When Sr4NF5 in Immm, #71 is calculated with DFT (r2SCAN), the cell volume per atom is 18.3 Å3/atom.

When CaAg4Al6 in P-6m2, #187 is calculated with DFT (r2SCAN), the plasma frequency is 4.70 eV, the root-mean-square Fermi velocity is 6.84 ×10⁵ m/s, the resistivity–mean free path product (ρλ) is 18.4 ×10⁻¹⁶ Ω m², the minimum unscreened plasma frequency is 4.12 eV, the plasma frequency along the direction where it is highest is 5.67 eV and the ρ × λ (best axis) is 13.9 ×10⁻¹⁶ Ω m².

We ran r2SCAN+rVV10 on Al4SnSe7 in Pc and found that its average Bader volume per Al atom is 6.2 Å^3, its average Bader volume per Sn atom is 32.1 Å^3 and its average Bader volume per Se atom is 37.1 Å^3.

We ran DFT (r2SCAN) on TiSnSe2 in P63/mmc, #194 and found that its mean Bader effective charge QB of Ti is 1.58 e, its mean Bader effective charge QB of Sn is 0.37 e and its mean Bader effective charge QB of Se is -0.97 e.

When WTeBr9 in P21/m, #11 is calculated with r2SCAN+U+rVV10, the net spin moment is 0.00 μ_B/atom.

When layered perovskite LiLaTiO4 is calculated with hybrid DFT (HSE06), the calculated Eg (direct) is 4.14 eV and the calculated energy gap including spin-orbit interaction is 4.03 eV.

We ran hybrid DFT (HSE06) on K3YF7 in Cm, #8 and found that its calculated band gap in one spin channel is 8.98 eV.

When La5Sn3C in P63/mcm is calculated with DFT (r2SCAN), the worst-axis ρ0λ is 106 ×10⁻¹⁶ Ω m² and the spin polarization P of the electric current is -76 %.